Compound & Symmetry & System & measured & Functional & Result \\
\hline
CuSbSn & F$\bar{4}$3m, no. 216 & - & - & r2SCAN & density 7.298 g/cm³; mean distance to the nearest neighbour 2.822 Å; lattice constant a 6.516 Å; mean distance from the Sb site to its 4 nearest neighbours 2.822 Å \\
Ga$_5$P$_2$Sb$_3$ & Imm2, no. 44 & - & - & r2SCAN & density 5.139 g/cm³; mean distance to the nearest neighbour 2.457 Å; lattice constant a 4.143 Å; lattice constant b 20.67 Å; lattice constant c 5.855 Å; mean distance from the Ga site to its 4 nearest neighbours 2.540 Å \\
CaLaN$_4$ (calcium lanthanum nitride) & C2, no. 5 & - & - & r2SCAN & density 4.666 g/cm³; mean distance to the nearest neighbour 1.621 Å; lattice constant a 6.519 Å; lattice constant b 4.056 Å; lattice constant c 6.503 Å; β of the conventional cell 103.4 ° \\
Al$_2$S$_2$Te & I4$_1$md, no. 109 & - & - & r2SCAN & density 3.178 g/cm³; lattice constant a 7.104 Å; mean distance from the Al site to its 4 nearest neighbours 2.366 Å \\
Ca$_3$Ag$_2$Ge (calcium silver germanide) & P4/mmm, no. 123 & - & - & r2SCAN & density 4.625 g/cm³; mean distance to the nearest neighbour 3.149 Å; lattice constant a 3.629 Å; lattice constant c 11.14 Å; mean distance from the Ge site to its 8 nearest neighbours 3.117 Å \\
In$_3$Sn$_2$ intermetallic & P$\bar{3}$m1, no. 164 & - & - & r2SCAN & density 6.654 g/cm³; mean distance to the nearest neighbour 3.029 Å; lattice constant a 4.634 Å; lattice constant c 7.807 Å; mean distance from the Sn site to its 7 nearest neighbours 3.082 Å \\
YLu$_3$Ni$_4$Sb$_4$ (yttrium lutetium nickel antimonide) & P$\bar{4}$3m, no. 215 & - & - & r2SCAN & density 9.076 g/cm³; mean distance to the nearest neighbour 2.699 Å; lattice constant a 6.252 Å; mean distance from Y to its 4 nearest neighbours 2.731 Å; mean distance from Lu to its 4 nearest neighbours 2.699 Å \\
Mg5Ag3 & Cmmm & - & - & r2SCAN & density 4.904 g/cm³; mean distance to the nearest neighbour 2.862 Å; mean distance from the Ag site to its first shell of neighbours 2.939 Å \\
BeCd$_4$SeTe$_4$ & R3m, no. 160 & - & - & r2SCAN & density 5.542 g/cm³; mean distance to the nearest neighbour 2.667 Å; lattice constant a 4.445 Å; lattice constant c 55.05 Å; mean distance from the Be site to its 4 nearest neighbours 2.599 Å \\
K2YBiSeS3 & Pm & - & - & r2SCAN & density 4.176 g/cm³; mean distance to the nearest neighbour 2.896 Å; lattice constant a 7.179 Å; lattice constant b 4.123 Å; lattice constant c 7.777 Å; β of the conventional cell 107.8 ° \\
K$_3$EuBi$_2$S$_6$ (potassium europium bismuth sulfide) & C2/m, no. 12 & - & - & PBEsol & density 4.593 g/cm³; mean distance to the nearest neighbour 2.905 Å; lattice constant a 7.099 Å; lattice constant b 12.30 Å; lattice constant c 7.660 Å; β of the conventional cell 108.0 ° \\
HfTi$_3$N$_4$ (hafnium titanium nitride) & Pmmm, no. 47 & - & - & r2SCAN & density 7.760 g/cm³; mean distance to the nearest neighbour 2.132 Å; lattice constant a 3.065 Å; lattice constant b 4.320 Å; lattice constant c 6.111 Å; mean distance from the Ti site to its 6 nearest neighbours 2.158 Å \\
zirconium disilicide & I4/mmm, no. 139 & - & ZrSi2 (Cmcm): density = 4.9 g/cm³ (theoretical density) & r2SCAN & density 4.982 g/cm³; mean distance to the nearest neighbour 2.656 Å; lattice constant a 3.267 Å; lattice constant c 9.208 Å; shortest distance from Zr to another atom 2.851 Å \\
RbZn$_4$P$_2$Bi & R$\bar{3}$m, no. 166 & - & - & r2SCAN & density 5.468 g/cm³; mean distance to the nearest neighbour 2.565 Å; lattice constant a 4.144 Å; lattice constant c 37.85 Å; mean distance from the Zn site to its first shell of neighbours 2.399 Å \\
RuAl$_7$ intermetallic & Pmmm, no. 47 & - & - & r2SCAN & density 3.973 g/cm³; mean distance to the nearest neighbour 2.658 Å; lattice constant a 2.930 Å; lattice constant b 3.757 Å; lattice constant c 11.01 Å; mean distance from the Ru site to its 12 nearest neighbours 2.723 Å \\
BaSn$_3$Te$_4$ (barium tin telluride) & Cmmm, no. 65 & - & - & r2SCAN & density 5.876 g/cm³; mean distance to the nearest neighbour 3.229 Å; lattice constant a 9.329 Å; lattice constant b 13.14 Å; lattice constant c 4.629 Å; mean distance from the Sn site to its 6 nearest neighbours 3.250 Å \\
NbVBr$_6$ (niobium vanadium bromide) & I4/mmm, no. 139 & - & - & PBEsol & density 3.955 g/cm³; mean distance to the nearest neighbour 2.532 Å; lattice constant a 7.186 Å; lattice constant c 10.13 Å; mean distance from the Br site to its 2 nearest neighbours 2.538 Å \\
V$_4$GeSn$_3$ & Amm2, no. 38 & - & - & r2SCAN & density 6.773 g/cm³; mean distance to the nearest neighbour 2.476 Å; lattice constant a 4.112 Å; lattice constant b 6.474 Å; mean distance from the V site to its 4 nearest neighbours 2.490 Å \\
MgIrCu$_2$ intermetallic & P4/mmm, no. 123 & - & - & r2SCAN & density 10.74 g/cm³; mean distance to the nearest neighbour 2.650 Å; lattice constant a 3.781 Å; lattice constant c 3.715 Å; mean distance from the Ir site to its 12 nearest neighbours 2.658 Å \\
Zr$_2$RuZn$_2$ intermetallic & I4/mmm, no. 139 & - & - & r2SCAN & density 7.921 g/cm³; mean distance to the nearest neighbour 2.718 Å; lattice constant a 3.135 Å; lattice constant c 17.67 Å; mean distance from the Zr site to its 14 nearest neighbours 3.038 Å \\
TiVC (titanium vanadium carbide) & Pmn2$_1$, no. 31 & - & - & r2SCAN & density 5.114 g/cm³; mean distance to the nearest neighbour 2.041 Å; lattice constant a 3.025 Å; lattice constant b 4.877 Å; lattice constant c 4.879 Å; mean distance from the V site to its 3 nearest neighbours 2.017 Å \\
Mg$_4$Pb$_2$Se$_5$S & C2/m, no. 12 & - & - & HSE06 & density 5.691 g/cm³; mean distance to the nearest neighbour 2.772 Å; lattice constant a 21.11 Å; lattice constant b 3.980 Å; lattice constant c 6.895 Å; β of the conventional cell 109.0 ° \\
HfMoTi$_2$N$_4$ (hafnium molybdenum titanium nitride) & Pmm2, no. 25 & - & - & r2SCAN & density 8.734 g/cm³; mean distance to the nearest neighbour 2.145 Å; lattice constant a 2.959 Å; lattice constant b 5.348 Å; lattice constant c 5.121 Å; mean distance from the Mo site to its 6 nearest neighbours 2.172 Å \\
Pd$_2$NiSn intermetallic & Fm$\bar{3}$m, no. 225 & - & - & r2SCAN & density 10.73 g/cm³; mean distance to the nearest neighbour 2.697 Å; lattice constant a 6.228 Å; mean distance from the Ni site to its 8 nearest neighbours 2.697 Å \\
platinum & I4/mmm, no. 139 & - & Pt (cubic, Fm-3m): density = 21.4 g/cm³ & r2SCAN & density 20.93 g/cm³; mean distance to the nearest neighbour 2.711 Å; lattice constant a 3.379 Å; lattice constant c 2.711 Å; shortest distance from Pt to another atom 2.711 Å \\
CdBe$_4$S$_2$Se$_3$ & Imm2, no. 44 & - & - & r2SCAN & density 4.155 g/cm³; mean distance to the nearest neighbour 2.232 Å; lattice constant a 3.657 Å; lattice constant b 3.657 Å; lattice constant c 26.87 Å; mean distance from the Be site to its 4 nearest neighbours 2.197 Å \\
LiYSTe & P3m1, no. 156 & - & - & HSE06 & density 4.006 g/cm³; mean distance to the nearest neighbour 2.568 Å; lattice constant a 4.211 Å; lattice constant c 6.896 Å; mean distance from the Y site to its 3 nearest neighbours 2.721 Å \\
Mg$_3$Pt$_2$ZnSi$_2$ (magnesium platinum zinc silicide) & P3m1, no. 156 & - & - & r2SCAN & density 7.440 g/cm³; mean distance to the nearest neighbour 2.601 Å; lattice constant a 4.240 Å; lattice constant c 8.381 Å; mean distance from the Pt site to its 3 nearest neighbours 2.449 Å \\
Ta$_2$Nb$_4$Mo$_3$W$_3$ intermetallic & Cm, no. 8 & - & - & r2SCAN & density 13.03 g/cm³; mean distance to the nearest neighbour 2.769 Å; lattice constant a 5.614 Å; lattice constant b 9.047 Å; lattice constant c 8.369 Å; β of the conventional cell 109.4 ° \\
half-Heusler TiPtGe & F-43m & +0.75% uniaxial strain along [110] & - & r2SCAN & density 9.937 g/cm³; mean distance to the nearest neighbour 2.574 Å; shortest distance from Ge to its first shell of neighbours 2.574 Å; longest distance from Ge to its first shell of neighbours 2.581 Å; mean transverse strain -0.231 % \\
SnPb$_3$C$_2$Ge$_2$ & Pmm2, no. 25 & - & - & PBEsol & density 7.903 g/cm³; mean distance to the nearest neighbour 2.405 Å; lattice constant a 3.841 Å; lattice constant b 4.124 Å; lattice constant c 12.07 Å; mean distance from the Pb site to its 2 nearest neighbours 2.374 Å \\
Be2Zn3S2Se3 & R3m & - & - & r2SCAN & density 4.429 g/cm³; mean distance to the nearest neighbour 2.266 Å; lattice constant a 3.787 Å; lattice constant c 46.65 Å; mean distance from the Be site to its 4 nearest neighbours 2.254 Å \\